Compound  Symmetry  System  Theory  Remark  Result
amorphous InGaZnO4 of low density (4.75 g/cm³)  -  In atom (neighbours O at 2.09, 2.09, 2.14, 2.16 and 2.52 Å; nearest metal Ga at 3.12 Å; 2.36 Å from the defect) at an O vacancy holding one H (charge 0; as H on metal; the missing O was bonded to 2 In and 1 Ga; nearest metals Ga at 1.8 Å, In at 2.2 Å, In at 2.4 Å, Ga at 3.3 Å and Zn at 3.3 Å)  LAK on r2SCAN geometries  not checked against measurements; a learned potential made the glass; it may ionize in a larger cell; the isotropic part lacks core polarization; this form is never the stable one in HSE06  isotropic hyperfine interaction with the indium-115 nucleus 690 MHz; ¹¹⁵In hyperfine coupling tensor principal component (smallest in magnitude) 677 MHz; principal hyperfine parameter A$_{ii}$ of ¹¹⁵In (second largest in magnitude) 679 MHz; strongest principal hyperfine coupling to the indium-115 nucleus 713 MHz
α-cristobalite SiO2(101) with 4.9 single silanols per nm²  -  band of the antisymmetric Ru-C stretch of CH bonded to two C and Ru (one mode per cell) at the reacting site after the step O-H* + RuCp2 → O-Ru(C5H5)* + CpH, 1.6 nm² cell  PBEsol  such values missed their lab check in r2SCAN+rVV10; the product may have lower forms  ν̃_harm 483 cm⁻¹
SiH2(NEt2)2 adsorbed on chlorinated monoclinic HfO2(-111), with 2.3 terminal Cl and 6.9 bridging Cl per nm²  -  coverage 0.57 per nm², intact  rev-vdW-DF2//r2SCAN+rVV10  not checked against measurements  adsorption energy, negative when adsorption is favourable -0.60 eV
interstitial Ga atom in fluorinated silicate glass (SiOF) containing 7% F  -  charge +1, mean over cells  r²SCAN  the glass is a bond-switching model  Bader atomic charge of Ga at the TS of the hop 0.89 e; total magnetic moment at the transition state of migration 0 Bohr magnetons; d$_{min}$(Ga–X), X = any atom, migration saddle point 2.38 Å; host strain energy at the saddle point of the hop 0.68 eV
the aqueous cleavage of the In-O bond of [In(OH)3-OSi(OH)3]⁻ (a cluster model of a silicate of In) by acid hydrolysis with H3O⁺  -  3 further explicit waters, etchant at 1 mol/L, hydrolysis  PBE0-D3(BJ)/SMD//B3LYP-D4  this method missed its lab check; includes the metal's uptake of water; the metal may hold too few waters; forms with a further bridge, which can be much lower, were left out  ΔG of the reactant complex vs. separated reactants (25 °C) -48.5 kJ mol⁻¹; Gibbs energy of activation Δ‡G from separated reactants (indium–oxygen bond cleavage, T = 25 °C) -15.1 kJ mol⁻¹; ΔG of the product complex vs. separated reactants (25 °C) -38.1 kJ mol⁻¹
TiAl (titanium aluminide)  P4/mmm  carbon trapped by the aluminum vacancy  r²SCAN  not checked against measurements; run without spin, though r2SCAN would give the crystal moments  log₁₀ c$_{v}$ for 50% C trapping at 100 °C (c$_{v}$ in vacancies per host atom) -3.5; log₁₀ c$_{v}$ for 50% C trapping at 400 °C (c$_{v}$ in vacancies per host atom) -2.2; log₁₀ c$_{v}$ for 50% C trapping at 800 °C (c$_{v}$ in vacancies per host atom) -1.7
gaseous GeH2I  -  name: iodogermyl radical  r2SCAN-D4//ωB97X-D3(BJ)  not checked against measurements; probably a little low, as the bonds to iodine come out too short  vertical EA 1.59 eV; anion vertical detachment energy 2.87 eV
bare (110)-oriented tungsten surface  -  surface W atom (bonded to 10 W, and to O of the adsorbate; 0.1 Å above the adsorbate-free surface's top heavy atom) beside reacted CoCp(CO)2 (split into C6H5CoO (on W) and CO (on W)), coverage 0.88 per nm²  r2SCAN on r2SCAN+rVV10 geometries  other products may be lower  initial-state Bader charge of W (no core hole) 0.21 e; W Bader charge (core-hole state, incl. hole charge) -0.34 e